Computed values

crystal	space group	experimental value	method	remark	formation energy [eV atom⁻¹]
SnPtSe4	No. 12	-	PBE+D3(BJ)	-	-0.37
MoAg	No. 65	-	TPSS	-	0.50
α-cristobalite-like CO2	-	-	LDA	-	-1.21
PrFe2GaSb	No. 107	-	LDA	doubtful	-0.36
ordered HgSe0.75Te0.25	No. 156	-	r2SCAN	doubtful	-0.21
Na4I3Cl	Pm-3m	-	PET-MAD-S 1.6+D3(BJ) (machine-learned potential)	-	-1.77
LiCuAsCl	Pmmn	-	PBEsol	-	-0.71
cubic perovskite CsNbO3	-	-	r2SCAN	doubtful: it includes the strain energy of another functional's geometry	-2.52
AuCuIn2Sn6	No. 5	-	PBE+rVV10L	doubtful: it includes the strain energy of another functional's geometry	-0.06
Nb4CN3	Pmn21	-	PBE	-	-1.01
Mg2TiB6	No. 65	-	PBEsol	-	-0.42
Lu3Co3Sb4	I-43d	-	PBE	-	-0.58
BaCaTi2O6	No. 38	-	AM05	doubtful: it includes the strain energy of another functional's geometry	-3.22
ordered Cd0.2Zn0.8S	No. 160	-	PBEsol	-	-0.76
Zn4InMnO7	No. 194	-	PBE+U	-	-1.86
BaCO3	C2/m	BaCO3 (Pnma): formation enthalpy = -291 kcal/mol (298 K)	PBEsol	-	-2.32
HfTaC2	R-3m	-	PBEsol	-	-0.88
ZnGeS3	No. 160	-	rev-vdW-DF2	-	-0.41
SnSi2C3	No. 44	-	PET-OMAD-S (machine-learned potential)	-	0.56
Mg2CdZn3O6	No. 156	-	MACE-MPA-0 (machine-learned potential)	-	-1.83
La5Sn3	No. 193	-	PBEsol	-	-0.70
CdSnO2	No. 129	-	LDA	-	-1.02
LaLuF6	P2/m	-	SevenNet-l3i5 (machine-learned potential)	-	-4.13
Cd2Zn3Se2Te3	No. 8	-	PBE	-	-0.53
WSi3O8	No. 5	-	PBE	doubtful: it includes the strain energy of another functional's geometry	-2.39
RhCuAl2	No. 123	-	PBEsol	-	-0.65
AuBiAsBr	No. 160	-	PET-OMAD-S+D3(BJ) (machine-learned potential)	-	0.05
Ag2KInF6	No. 225	-	LDA	doubtful: it includes the strain energy of another functional's geometry	-1.94
ZrNbN2	No. 227	-	revTPSS	doubtful: it includes the strain energy of another functional's geometry	-1.48
PbPTe3	No. 14	-	revPBE	doubtful: it includes the strain energy of another functional's geometry	-0.07
SrSc2PbO6	No. 155	-	PBE	-	-2.54
Cr4Pb2O9F2	No. 12	-	PBE+U	-	-2.01